crystal & case & method & result \\
\hline
gaseous TaCl4(O2CH)⁺ & doublet, cation of: tetrachloro(formato)tantalum & ωB97X-D3(BJ) & charge on the Ta atom from Hirshfeld population analysis (HPA) 0.71 e; minimum Hirshfeld charge on a single Cl atom 0.03 e; Hirshfeld charge of the most positive chlorine atom 0.11 e; Hirshfeld charge on the formato ligand 0.02 e; spin population (Hirshfeld) of the tantalum atom 0.00; minimum Hirshfeld spin population on any Cl atom 0.00 \\
gaseous TaI5 & name: tantalum pentaiodide & ωB97X-D3(BJ) & charge on the Ta atom from Hirshfeld population analysis (HPA) 0.34 e; minimum Hirshfeld charge on a single I atom -0.10 e; Hirshfeld charge of the most positive iodine atom -0.05 e \\
gaseous TaCl4 & name: tantalum tetrachloride & ωB97X-D3(BJ) & charge on the Ta atom from Hirshfeld population analysis (HPA) 0.54 e; q_Hirshfeld per Cl atom -0.14 e; spin population (Hirshfeld) of the tantalum atom 0.78; unpaired spin population on each chlorine from Hirshfeld analysis 0.06 \\
gaseous Ta(CF3)Cl4⁻ & doublet, anion of: tetrachloro(trifluoromethyl)tantalum & ωB97X-D3(BJ) & charge on the Ta atom from Hirshfeld population analysis (HPA) 0.42 e; trifluoromethyl group charge (Hirshfeld) -0.45 e; minimum Hirshfeld charge on a single Cl atom -0.35 e; Hirshfeld charge of the most positive chlorine atom -0.19 e; spin population (Hirshfeld) of the tantalum atom 0.78; Hirshfeld ρ_spin(CF3) 0.04 \\